| crystal | symmetry | system | method | remark | DOS within ~0.2 eV of EF [states/eV per atom] |
|---|---|---|---|---|---|
| YNbSe2Te2 | P-6m2 | - | LDA | - | 0.860 |
| Y2CuO4 | I4/mmm | at 4 GPa | PW91 | doubtful | 0.096 |